Computed values

Calculations on an inhibitor layer of hexafluoroacetylacetone (enol) (bound by Hhfac → C5HO2F6* + ½ H2) on bare TiN(100) (1.78 nm² cell, 0.6 molecules per nm²) with r2SCAN+rVV10 yield a mean interatomic distance of the O-Ti bonds to the surface of 1.96 Å, a mean interatomic distance of the C-Ti bonds to the surface of 2.60 Å, a mean interatomic distance of the F-Ti bonds to the surface of 2.46 Å, a mean fragment charge (Bader) for the largest adsorbed piece of a molecule of -1.74 e and a change in cell dipole moment relative to the uninhibited surface, positive with the positive end outward of -0.75 e Å.